Q: What does DFT (PBE) give for a Sb_Te center (site 3 of 7) in Zn2Hg2Cd3Te7 (R3m, #160) (4.76% Sb-doped) (remark: doubtful)?
A: The total spin moment per cell is 0.367 Bohr magnetons and the maximum spin magnetic moment on a single atom is 0.038 Bohr magnetons.

Task: estimate the DFT (PBEsol) result for a neutral Zn vacancy in Ag2ZnO4 (I41/amd) (28-atom cell).
Answer: total spin moment per cell 2 Bohr magnetons and maximum spin magnetic moment on a single atom 0.265 Bohr magnetons

Task: estimate the DFT (PBEsol) result for a V_Ga^× center (site 1 of 4) in AlGa2N3 (Cm, #8) (24-atom simulation cell).
Answer: total spin moment per cell 2.991 Bohr magnetons and maximum spin magnetic moment on a single atom 0.482 Bohr magnetons

Task: estimate the revPBE result for a Bi_Se center in HgCd2SeTe2 (P3m1, #156) (1 in every 4 substituted) (remark: doubtful).
Answer: total spin moment per cell 0.365 Bohr magnetons and maximum spin magnetic moment on a single atom 0.132 Bohr magnetons

Q: What does mBJ give for a V_Mg^× center (site 3 of 3) in ordered MgSe0.4Te0.6 (C2/m, #12) (40-atom simulation cell) (remark: doubtful: the moment doesn't fit the electron count, so bands are partly filled on this k-mesh)?
A: The total spin moment per cell is 1.087 Bohr magnetons and the maximum spin magnetic moment on a single atom is 0.124 Bohr magnetons.

Q: What does DFT (LDA) give for a N_O center (site 1 of 4) in ordered Hf0.25Ti0.75O2 (P2/m, #10) (12.5% N-doped)?
A: The total spin moment per cell is 0.987 Bohr magnetons and the maximum spin magnetic moment on a single atom is 0.517 Bohr magnetons.

Task: estimate the DFT (PBE) result for a V_Al^× center (site 1 of 2) in ordered In0.5Ga0.5AlO3 (R3, #146) (40-atom simulation cell).
Answer: total spin moment per cell 3 Bohr magnetons and maximum spin magnetic moment on a single atom 0.383 Bohr magnetons

Q: What does HSEsol give for a V_Te^× center (next to 3 Mn and 1 Zn) in ZnMnTe2 (R3m, #160) (28-atom simulation cell) (remark: not the ground state; doubtful)?
A: The total spin moment per cell is 35 Bohr magnetons.

Task: estimate the DFT (r2SCAN) result for a neutral Mg vacancy in MgSnP2 (I-42d) (32-atom cell).
Answer: total spin moment per cell 1.921 Bohr magnetons and maximum spin magnetic moment on a single atom 0.200 Bohr magnetons

Task: estimate the DFT (PBE) result for a Ga_Si center in ordered Ge0.5Si0.5O2 (P21, #4) (1 in every 4 substituted).
Answer: total spin moment per cell 1 Bohr magnetons and maximum spin magnetic moment on a single atom 0.176 Bohr magnetons

Task: estimate the DFT (PBE) result for a Cd_Y center in Y2EuSe4 (I-42d, #122) (1 in every 8 substituted).
Answer: total spin moment per cell 27 Bohr magnetons and maximum spin magnetic moment on a single atom 6.653 Bohr magnetons

Q: What does DFT (PBEsol) give for B substituting for Si in GeSi2O6 (C2) (25% B)?
A: The total spin moment per cell is 1 Bohr magnetons and the maximum spin magnetic moment on a single atom is 0.182 Bohr magnetons.

Q: What does PBE+D3(BJ) give for a Br_Se center (site 1 of 2) in ordered In0.25Ga0.75Se0.5S0.5 (P3m1, #156) (12.5% Br-doped) (remark: doubtful: the moment doesn't fit the electron count, so bands are partly filled on this k-mesh)?
A: The total spin moment per cell is 0.556 Bohr magnetons and the maximum spin magnetic moment on a single atom is 0.054 Bohr magnetons.

Task: estimate the DFT (LDA) result for a Ga_Si center in ordered Ge1.5Si1.5N4 (R3, #146) (1 in every 6 substituted).
Answer: total spin moment per cell 0.999 Bohr magnetons and maximum spin magnetic moment on a single atom 0.051 Bohr magnetons

Q: What does DFT (PBEsol) give for a neutral Ti vacancy in Ba2TiO4 (I4/mmm) (35-atom cell)?
A: The total spin moment per cell is 4 Bohr magnetons and the maximum spin magnetic moment on a single atom is 0.482 Bohr magnetons.

Q: What does DFT (PBEsol) give for a Bi_S center in a sheet of GaS (1 in every 18 substituted) (remark: doubtful)?
A: The total spin moment per cell is 1 Bohr magnetons.

Q: What does DFT (PBEsol) give for a neutral Li vacancy (next to 6 Cl) in Li5Cl4Br (I4/mmm) (50-atom cell) (remark: doubtful)?
A: The total spin moment per cell is 0.492 Bohr magnetons and the maximum spin magnetic moment on a single atom is 0.045 Bohr magnetons.

Q: What does hybrid DFT (HSE06) give for F substituting for O (site 1 of 4) in Li2SrNb2O7 (Cmcm) (1 in 14) (remark: doubtful)?
A: The total spin moment per cell is 0.000 Bohr magnetons and the maximum spin magnetic moment on a single atom is 0.000 Bohr magnetons.

Q: What does DFT (LDA) give for a C_N center (site 1 of 5) in In2Sc2YN5 (Imm2, #44) (1 in every 15 substituted) (remark: doubtful: the moment doesn't fit the electron count, so bands are partly filled on this k-mesh)?
A: The total spin moment per cell is 0.826 Bohr magnetons and the maximum spin magnetic moment on a single atom is 0.219 Bohr magnetons.

Task: estimate the DFT (r2SCAN) result for a Sb_V center in a sheet of VF4 (1 in every 4 substituted).
Answer: total spin moment per cell 4 Bohr magnetons and maximum spin magnetic moment on a single atom 1.302 Bohr magnetons

Q: What does DFT (PBE) give for a neutral vanadium-on-Co antisite in CoVSi (F-43m, #216) (24-atom simulation cell)?
A: The total spin moment per cell is 3.938 Bohr magnetons and the maximum spin magnetic moment on a single atom is 1.028 Bohr magnetons.

Q: What does PW91 give for a V_Te^× center in ordered SnSe0.5Te0.5 (R-3m, #166) (28-atom simulation cell) (remark: doubtful)?
A: The total spin moment per cell is 0.015 Bohr magnetons.

Q: What does DFT (LDA) give for a V_Al^× center (site 3 of 4) in Al4In2NP5 (P1, #1) (24-atom simulation cell) (remark: doubtful)?
A: The total spin moment per cell is 0.001 Bohr magnetons and the maximum spin magnetic moment on a single atom is 0.000 Bohr magnetons.

Task: estimate the DFT (r2SCAN) result for a Na_i^× center in rock-salt NaF (32-atom simulation cell) (remark: doubtful).
Answer: total spin moment per cell 0.342 Bohr magnetons and maximum spin magnetic moment on a single atom 0.004 Bohr magnetons